compound & system & functional & remark & result \\
\hline
amorphous HfO$_{2}$/amorphous InGa$_{3}$Zn$_{2}$O$_{8}$ heterostructure & O vacancy with added 2 H (charge +4; 1.0 Å into the amorphous HfO2 from the interface; nearest its centre are O at 1.5 Å, H at 1.6 Å and O at 1.8 Å) in a stack & PBEsol on HSE06 geometries & atoms' shifts narrowly missed their lab check; one small model of the interface; includes a wider rearrangement of the stack; the passivant doesn't stay bonded at the defect & initial-state O 1s BE with the defect minus that without it, for one atom 2.5 Å from the defect center 0.89 eV; initial-state O 1s BE with the defect minus that without it, for one atom 2.7 Å from the defect center 0.55 eV; initial-state Hf 4f BE with the defect minus that without it, for one atom 2.9 Å from the defect center 0.57 eV; initial-state O 1s BE with the defect minus that without it, for one atom 3.3 Å from the defect center 0.88 eV; defect-induced ΔE$_{B}$(O 1s) (initial state, one atom 3.5 Å from the defect center, lower of 2 distinct values there) 0.43 eV; initial-state O 1s core-level shift (CLS) in binding energy due to the defect for a single atom at 3.5 Å from its centre (higher in value of 2 inequivalent sites there) 0.91 eV \\
SiO$_{2}$ on polar-face GaN & O vacancy (charge 0; 2.5 Å into the amorphous SiO2 from the interface at the Ga face (0001) of GaN; nearest its centre are Si at 1.4 Å, Si at 1.4 Å and O at 2.1 Å) in a stack & PBEsol on HSE06 geometries & atoms' shifts narrowly missed their lab check; one small model of the interface & defect-induced ΔE$_{B}$(O 1s) (initial state, one atom 2.6 Å from the defect center, 2nd highest of 3 distinct values there) 0.05 eV; initial-state ΔBE(O 1s) due to the defect (single atom, highest ΔBE of 3 site types 2.6 Å from defect center) 0.11 eV; initial-state O 1s BE with the defect minus that without it, for one atom 3.0 Å from the defect center 0.10 eV; initial-state Si 2p BE with the defect minus that without it, for one atom 3.3 Å from the defect center 0.06 eV; initial-state Si 2p BE with the defect minus that without it, for one atom 3.4 Å from the defect center -0.12 eV; initial-state O 1s BE with the defect minus that without it, for one atom 3.5 Å from the defect center 0.06 eV \\
La-doped HfO$_{2}$/SiO$_{2}$ dielectric stack on the (001) surface of silicon & O vacancy with added H (charge +3; 2.2 Å into the amorphous HfO2 from the SiO2/HfO2 interface nearest the channel's upper face; nearest its centre are H at 0.0 Å, O at 1.0 Å and O at 1.6 Å) in a stack & PBEsol on HSE06 geometries & atoms' shifts narrowly missed their lab check; one small model of the interface; includes a wider rearrangement of the stack; atoms move off their sites; the passivant doesn't stay bonded at the defect & initial-state O 1s BE with the defect minus that without it, for one atom 2.6 Å from the defect center 0.54 eV; initial-state Hf 4f BE with the defect minus that without it, for one atom 2.7 Å from the defect center 0.56 eV; initial-state La 3d BE with the defect minus that without it, for one atom 2.8 Å from the defect center 1.07 eV; initial-state O 1s BE with the defect minus that without it, for one atom 2.8 Å from the defect center 0.57 eV; initial-state O 1s BE with the defect minus that without it, for one atom 2.9 Å from the defect center 0.51 eV; initial-state O 1s BE with the defect minus that without it, for one atom 3.1 Å from the defect center 0.26 eV \\
amorphous Hf0.5Zr0.5O2 on amorphous SiO2 & interstitial H (charge -1; 3.0 Å into the amorphous Hf0.5Zr0.5O2 from the interface; nearest its centre are H at 0.0 Å, Zr at 2.0 Å and Zr at 2.1 Å) in a stack & PBEsol on HSE06 geometries & atoms' shifts narrowly missed their lab check; one small model of the interface & initial-state O 1s BE with the defect minus that without it, for one atom 2.7 Å from the defect center -0.05 eV; initial-state O 1s BE with the defect minus that without it, for one atom 2.8 Å from the defect center -0.13 eV; initial-state O 1s BE with the defect minus that without it, for one atom 3.1 Å from the defect center -0.20 eV; initial-state ΔBE(O 1s) due to the defect (avg. of 3 atoms, 3.5 Å from defect center) -0.14 eV; initial-state Zr 3d BE with the defect minus that without it, for one atom 3.6 Å from the defect center -0.14 eV; initial-state O 1s BE with the defect minus that without it, for one atom 3.7 Å from the defect center -0.26 eV \\
monoclinic HfO$_{2}$(001)/amorphous SiO$_{2}$ stack & O vacancy (charge 0; 3.5 Å into the monoclinic HfO2 from the interface; nearest its centre are Hf at 2.0 Å, Hf at 2.0 Å and Hf at 2.1 Å) in a stack & PBEsol on HSE06 geometries & atoms' shifts narrowly missed their lab check; one small model of the interface & initial-state ΔBE(O 1s) due to the defect (single atom, highest ΔBE of 3 site types 2.7 Å from defect center) 0.13 eV; initial-state O 1s BE with the defect minus that without it, for one atom 2.8 Å from the defect center 0.09 eV; initial-state ΔBE(O 1s) due to the defect (avg. of 2 atoms, 2.9 Å from defect center) 0.04 eV; initial-state O 1s BE with the defect minus that without it, for one atom 3.0 Å from the defect center -0.02 eV; initial-state O 1s BE with the defect minus that without it, for one atom 3.3 Å from the defect center 0.00 eV; initial-state Hf 4f BE with the defect minus that without it, for one atom 3.5 Å from the defect center 0.02 eV \\
amorphous HfO$_{2}$/amorphous In$_{3}$GaZn$_{2}$O$_{8}$ heterostructure & O vacancy with added NH (charge 0; 0.1 Å into the amorphous In3GaZn2O8 from the interface; nearest its centre are H at 0.5 Å, N at 0.5 Å and Zn at 2.0 Å) in a stack & PBEsol on HSE06 geometries & atoms' shifts narrowly missed their lab check; one small model of the interface; a lower structure may be missing & initial-state O 1s BE with the defect minus that without it, for one atom 3.7 Å from the defect center -0.03 eV; initial-state O 1s BE with the defect minus that without it, for one atom 3.9 Å from the defect center -0.06 eV \\
amorphous SiO$_{2}$/amorphous InGaZnO$_{4}$ heterostructure & interstitial O (charge -2; 3.6 Å into the amorphous InGaZnO4 from the interface; nearest its centre are O at 0.0 Å, Zn at 2.1 Å and In at 2.1 Å) in a stack & PBEsol on HSE06 geometries & atoms' shifts narrowly missed their lab check; one small model of the interface; includes a wider rearrangement of the stack & initial-state O 1s BE with the defect minus that without it, for one atom 3.3 Å from the defect center -0.33 eV; initial-state Zn 2p BE with the defect minus that without it, for one atom 3.4 Å from the defect center -0.47 eV; initial-state Zn 2p BE with the defect minus that without it, for one atom 3.5 Å from the defect center -0.45 eV \\
amorphous HfO$_{2}$/amorphous In$_{2}$O$_{3}$ heterostructure & Al on In's site with added H (charge +1; 1.0 Å into the amorphous HfO2 from the interface; nearest its centre are Al at 1.6 Å, H at 1.6 Å and O at 1.6 Å) in a stack & PBEsol on HSE06 geometries & atoms' shifts narrowly missed their lab check; one small model of the interface & initial-state O 1s BE with the defect minus that without it, for one atom 1.6 Å from the defect center -0.13 eV; initial-state O 1s BE with the defect minus that without it, for one atom 1.7 Å from the defect center 0.35 eV; initial-state O 1s BE with the defect minus that without it, for one atom 1.9 Å from the defect center 1.14 eV; initial-state O 1s BE with the defect minus that without it, for one atom 2.1 Å from the defect center -0.34 eV; initial-state O 1s BE with the defect minus that without it, for one atom 2.2 Å from the defect center 0.21 eV; initial-state Hf 4f BE with the defect minus that without it, for one atom 2.3 Å from the defect center 0.06 eV \\
SiO$_{2}$ on (1-100)-oriented SiC (4H polytype) & Si dangling bond (backed by three C) with added H (charge +1; spin moment 1 μB; 0.5 Å into the amorphous SiO2 from the interface; nearest its centre are H at 0.7 Å, Si at 0.7 Å and O at 2.0 Å) in a stack & PBEsol on HSE06 geometries & atoms' shifts narrowly missed their lab check; one small model of the interface; the defect has rebonded away from its first site & initial-state O 1s BE with the defect minus that without it, for one atom 2.9 Å from the defect center 1.02 eV; initial-state O 1s BE with the defect minus that without it, for one atom 3.0 Å from the defect center 0.51 eV; initial-state C 1s BE with the defect minus that without it, for one atom 3.1 Å from the defect center 1.46 eV; initial-state Si 2p BE with the defect minus that without it, for one atom 3.1 Å from the defect center 1.43 eV; initial-state O 1s BE with the defect minus that without it, for one atom 3.2 Å from the defect center 0.46 eV; defect-induced ΔE$_{B}$(Si 2p) (initial state, one atom 3.3 Å from the defect center, lower of 2 distinct values there) 0.47 eV \\
Al2O3 on As-terminated In0.5Ga0.5As(001) & O vacancy (charge 0; 2.8 Å into the amorphous Al2O3 from the interface; nearest its centre are Al at 1.2 Å, Al at 1.8 Å and Al at 2.2 Å) in a stack & PBEsol on HSE06 geometries & atoms' shifts narrowly missed their lab check; one small model of the interface; the alloy is an ordered stand-in & initial-state O 1s BE with the defect minus that without it, for one atom 3.2 Å from the defect center -0.49 eV; defect-induced ΔE$_{B}$(Al 2p) (initial state, one atom 3.3 Å from the defect center, lower of 2 distinct values there) 0.06 eV; initial-state Al 2p core-level shift (CLS) in binding energy due to the defect for a single atom at 3.3 Å from its centre (higher in value of 2 inequivalent sites there) 0.23 eV; initial-state Al 2p BE with the defect minus that without it, for one atom 3.5 Å from the defect center 0.00 eV; initial-state O 1s BE with the defect minus that without it, for one atom 3.5 Å from the defect center -0.01 eV \\
SiO2 on Si0.5Ge0.5(001) strained to Si & interstitial H (charge 0; spin moment 1 μB; 0.6 Å into the amorphous SiO2 from the interface; nearest its centre are H at 0.0 Å, Si at 1.5 Å and O at 2.5 Å) in a stack & PBEsol on HSE06 geometries & atoms' shifts narrowly missed their lab check; one small model of the interface; the alloy is an ordered stand-in; includes a wider rearrangement of the stack & initial-state O 1s BE with the defect minus that without it, for one atom 3.1 Å from the defect center 0.09 eV; defect-induced Si 2p BE shift without final-state effects (one atom 3.2 Å from the defect center, 3rd highest signed value of the 3 site types there) -0.02 eV; defect-induced ΔE$_{B}$(Si 2p) (initial state, one atom 3.2 Å from the defect center, 2nd highest of 3 distinct values there) 0.06 eV; initial-state ΔBE(Si 2p) due to the defect (single atom, highest ΔBE of 3 site types 3.2 Å from defect center) 0.39 eV; initial-state Si 2p BE with the defect minus that without it, for one atom 3.3 Å from the defect center 0.46 eV; initial-state O 1s BE with the defect minus that without it, for one atom 3.4 Å from the defect center 0.02 eV \\
amorphous Al$_{2}$O$_{3}$/amorphous InGaZn$_{4}$O$_{7}$ heterostructure & O vacancy (charge 0; 1.0 Å into the amorphous InGaZn4O7 from the interface; nearest its centre are Ga at 1.7 Å, Zn at 1.7 Å and O at 2.9 Å) in a stack & PBEsol on HSE06 geometries & atoms' shifts narrowly missed their lab check; one small model of the interface; includes a wider rearrangement of the stack; atoms move off their sites & defect-induced ΔE$_{B}$(O 1s) (initial state, one atom 3.1 Å from the defect center, 2nd highest of 3 distinct values there) 0.35 eV; initial-state ΔBE(O 1s) due to the defect (single atom, highest ΔBE of 3 site types 3.1 Å from defect center) 0.71 eV; initial-state Al 2p BE with the defect minus that without it, for one atom 3.2 Å from the defect center 0.43 eV; initial-state O 1s BE with the defect minus that without it, for one atom 3.2 Å from the defect center 0.07 eV; initial-state Ga 2p BE with the defect minus that without it, for one atom 3.2 Å from the defect center -0.28 eV; defect-induced O 1s BE shift without final-state effects (one atom 3.4 Å from the defect center, 3rd highest signed value of the 3 site types there) -0.44 eV \\
amorphous ZrO$_{2}$/amorphous SiO$_{2}$ heterostructure & interstitial H (charge -1; 2.5 Å into the amorphous SiO2 from the interface; nearest its centre are H at 0.0 Å, Si at 1.4 Å and O at 2.3 Å) in a stack & PBEsol on HSE06 geometries & atoms' shifts narrowly missed their lab check; one small model of the interface & initial-state O 1s BE with the defect minus that without it, for one atom 3.4 Å from the defect center -0.05 eV; initial-state O 1s BE with the defect minus that without it, for one atom 3.7 Å from the defect center -0.04 eV; initial-state O 1s BE with the defect minus that without it, for one atom 3.8 Å from the defect center -0.31 eV \\
amorphous ZrO$_{2}$/amorphous Al$_{2}$O$_{3}$ heterostructure & O vacancy (charge 0; 0.5 Å into the amorphous Al2O3 from the interface; nearest its centre are Al at 1.6 Å, Zr at 1.8 Å and O at 2.2 Å) in a stack & PBEsol on HSE06 geometries & atoms' shifts narrowly missed their lab check; one small model of the interface & initial-state O 1s BE with the defect minus that without it, for one atom 3.4 Å from the defect center -0.15 eV; initial-state O 1s BE with the defect minus that without it, for one atom 3.5 Å from the defect center 0.02 eV; initial-state O 1s BE with the defect minus that without it, for one atom 3.6 Å from the defect center 0.01 eV; initial-state Zr 3d BE with the defect minus that without it, for one atom 3.6 Å from the defect center -0.03 eV; initial-state Al 2p BE with the defect minus that without it, for one atom 3.7 Å from the defect center 0.14 eV \\
SiO2 on relaxed Si0.75Ge0.25(001) & Ge dangling bond (backed by three Si) (charge -1; 0.4 Å into the Si0.75Ge0.25 from the interface; nearest its centre are Ge at 0.0 Å, Si at 2.4 Å and Si at 2.4 Å) in a stack & PBEsol on HSE06 geometries & atoms' shifts narrowly missed their lab check; one small model of the interface; the alloy is an ordered stand-in & initial-state O 1s BE with the defect minus that without it, for one atom 3.4 Å from the defect center -0.58 eV; initial-state O 1s BE with the defect minus that without it, for one atom 3.6 Å from the defect center -0.62 eV; initial-state ΔBE(Si 2p) due to the defect (avg. of 2 atoms, 3.6 Å from defect center) -0.34 eV; initial-state ΔBE(O 1s) due to the defect (avg. of 2 atoms, 3.7 Å from defect center) -0.33 eV; defect-induced ΔE$_{B}$(Si 2p) (initial state, one atom 3.9 Å from the defect center, lower of 2 distinct values there) -0.41 eV; initial-state Si 2p core-level shift (CLS) in binding energy due to the defect for a single atom at 3.9 Å from its centre (higher in value of 2 inequivalent sites there) -0.34 eV \\
GeO$_{2}$ on (001) germanium & interstitial H (charge -1; 0.1 Å into the amorphous GeO2 from the interface; nearest its centre are H at 0.0 Å, Ge at 1.5 Å and O at 2.2 Å) in a stack & PBEsol on HSE06 geometries & atoms' shifts narrowly missed their lab check; one small model of the interface; includes a wider rearrangement of the stack; atoms move off their sites & initial-state O 1s BE with the defect minus that without it, for one atom 3.2 Å from the defect center -0.13 eV; defect-induced ΔE$_{B}$(Ge 2p) (initial state, one atom 3.3 Å from the defect center, lower of 2 distinct values there) -0.54 eV; initial-state Ge 2p core-level shift (CLS) in binding energy due to the defect for a single atom at 3.3 Å from its centre (higher in value of 2 inequivalent sites there) -0.14 eV; defect-induced ΔE$_{B}$(O 1s) (initial state, one atom 3.8 Å from the defect center, lower of 2 distinct values there) -0.79 eV; defect-induced initial-state O 1s binding-energy shift averaged over 2 atoms 3.8 Å from the defect center (higher-valued of 2 site types at that distance) -0.56 eV; initial-state Ge 2p BE with the defect minus that without it, for one atom 3.8 Å from the defect center -0.43 eV \\
orthorhombic Hf$_{0.5}$Zr$_{0.5}$O$_{2}$ film between (001)-oriented tungsten electrodes, with 6.0 extra oxygen atoms per square nanometer & F on O's site (2.4 Å into the orthorhombic Hf0.5Zr0.5O2 from the electrode's outer plane that the polarization points towards; nearest its centre are F at 0.0 Å, Zr at 2.1 Å and Zr at 2.1 Å) in a stack & PBEsol on r2SCAN geometries & atoms' shifts narrowly missed their lab check; one small model of the interface; the stack has a lower, rebuilt form & initial-state ΔBE(O 1s) due to the defect (single atom, highest ΔBE of 3 site types 2.7 Å from defect center) 0.14 eV; initial-state W 4f BE with the defect minus that without it, for one atom 2.8 Å from the defect center -0.12 eV; initial-state O 1s BE with the defect minus that without it, for one atom 2.8 Å from the defect center 0.06 eV; initial-state ΔBE(O 1s) due to the defect (avg. of 2 atoms, 3.0 Å from defect center) -0.01 eV; initial-state O 1s BE with the defect minus that without it, for one atom 3.2 Å from the defect center 0.13 eV; initial-state Hf 4f BE with the defect minus that without it, for one atom 3.3 Å from the defect center 0.02 eV \\
Pt(111)-electrode/monoclinic HfO$_{2}$(010)/Pt(111)-electrode structure & H on O's site (1.7 Å into the monoclinic HfO2(010) from the electrode's outer plane; nearest its centre are H at 0.0 Å, Pt at 1.6 Å and Hf at 2.3 Å) in a stack & PBEsol on r2SCAN geometries & atoms' shifts narrowly missed their lab check; one small model of the interface & initial-state O 1s BE with the defect minus that without it, for one atom 3.5 Å from the defect center 0.14 eV; initial-state Hf 4f BE with the defect minus that without it, for one atom 3.6 Å from the defect center 0.02 eV; initial-state Pt 4f BE with the defect minus that without it, for one atom 3.6 Å from the defect center 0.02 eV \\
Mo(110)/m-HfO$_{2}$(010)/Mo(110) stack with 5.6 extra O atoms per nm² & interstitial O (1.5 Å outside the electrode's outer plane; nearest its centre are O at 0.0 Å, Hf at 2.0 Å and Mo at 2.0 Å) in a stack & PBEsol on r2SCAN geometries & atoms' shifts narrowly missed their lab check; one small model of the interface & initial-state O 1s BE with the defect minus that without it, for one atom 2.8 Å from the defect center -0.06 eV; initial-state O 1s BE with the defect minus that without it, for one atom 3.0 Å from the defect center -0.02 eV; initial-state Mo 3d BE with the defect minus that without it, for one atom 3.1 Å from the defect center -0.02 eV; initial-state Mo 3d BE with the defect minus that without it, for one atom 3.2 Å from the defect center 0.00 eV; defect-induced ΔE$_{B}$(O 1s) (initial state, one atom 3.3 Å from the defect center, lower of 2 distinct values there) -0.06 eV; initial-state O 1s core-level shift (CLS) in binding energy due to the defect for a single atom at 3.3 Å from its centre (higher in value of 2 inequivalent sites there) 0.03 eV \\
amorphous Al$_{2}$O$_{3}$/amorphous InGaZnO$_{4}$ heterostructure & O vacancy with 2 N in place of 2 O beside it (charge +2; 0.8 Å into the amorphous InGaZnO4 from the interface; nearest its centre are N at 1.4 Å, In at 1.6 Å and O at 1.8 Å) in a stack & PBEsol on HSE06 geometries & atoms' shifts narrowly missed their lab check; one small model of the interface; includes a wider rearrangement of the stack & initial-state O 1s BE with the defect minus that without it, for one atom 3.1 Å from the defect center 0.54 eV; initial-state Al 2p BE with the defect minus that without it, for one atom 3.1 Å from the defect center 0.05 eV; defect-induced ΔE$_{B}$(O 1s) (initial state, one atom 3.3 Å from the defect center, lower of 2 distinct values there) 0.26 eV; initial-state O 1s core-level shift (CLS) in binding energy due to the defect for a single atom at 3.3 Å from its centre (higher in value of 2 inequivalent sites there) 0.67 eV; initial-state O 1s BE with the defect minus that without it, for one atom 3.4 Å from the defect center 0.31 eV; initial-state O 1s BE with the defect minus that without it, for one atom 3.6 Å from the defect center 0.36 eV \\
monoclinic HfO2(010) between W(110) electrodes & Si on Hf's site (2.8 Å into the monoclinic HfO2(010) from the electrode's outer plane; nearest its centre are Si at 0.0 Å, O at 1.7 Å and O at 1.8 Å) in a stack & PBEsol on r2SCAN geometries & atoms' shifts narrowly missed their lab check; one small model of the interface; includes a wider rearrangement of the stack; atoms move off their sites & initial-state O 1s BE with the defect minus that without it, for one atom 1.7 Å from the defect center 0.19 eV; initial-state O 1s BE with the defect minus that without it, for one atom 1.8 Å from the defect center 0.27 eV; defect-induced ΔE$_{B}$(O 1s) (initial state, one atom 1.9 Å from the defect center, lower of 2 distinct values there) 0.06 eV; initial-state O 1s core-level shift (CLS) in binding energy due to the defect for a single atom at 1.9 Å from its centre (higher in value of 2 inequivalent sites there) 0.94 eV; initial-state W 4f BE with the defect minus that without it, for one atom 2.7 Å from the defect center 0.34 eV; initial-state Hf 4f BE with the defect minus that without it, for one atom 3.2 Å from the defect center 0.09 eV \\
HfO$_{2}$/SiO$_{2}$ on Si$_{0.75}$Ge$_{0.25}$(001) pseudomorphically strained to Si & Si dangling bond (backed by two Ge and one O) with B in place of the Si (charge 0; 0.9 Å into the Si0.75Ge0.25 from the Si0.75Ge0.25/SiO2 interface at the channel's lower face; nearest its centre are B at 0.0 Å, O at 1.3 Å and Ge at 2.1 Å) in a stack & PBEsol on HSE06 geometries & atoms' shifts narrowly missed their lab check; one small model of the interface; the alloy is an ordered stand-in & initial-state O 1s BE with the defect minus that without it, for one atom 1.3 Å from the defect center 0.62 eV; initial-state ΔBE(Ge 2p) due to the defect (avg. of 2 atoms, 2.1 Å from defect center) -0.05 eV; initial-state Si 2p BE with the defect minus that without it, for one atom 2.8 Å from the defect center 0.21 eV; initial-state Si 2p BE with the defect minus that without it, for one atom 3.2 Å from the defect center 0.00 eV; initial-state Si 2p BE with the defect minus that without it, for one atom 3.4 Å from the defect center -0.02 eV; initial-state ΔBE(Si 2p) due to the defect (avg. of 2 atoms, lower ΔBE of 2 site types 3.8 Å from defect center) -0.04 eV \\